DFT results

Compound; Symmetry; System; Theory; Result
orthorhombic NiCo₃Fe₄; Cmmm, no. 65; [100]–[010] shear strain: +1.5%; PBEsol; "mean distance to the nearest neighbour 2.410 Å; shortest distance from Fe to its first shell of neighbours 2.405 Å; longest distance from Fe to its first shell of neighbours 2.848 Å"
orthorhombic Al₄P₂AsSb; Pmm2, no. 25; -2% axial strain in the [010] direction; PBE+D3; calculated band gap 0.55 eV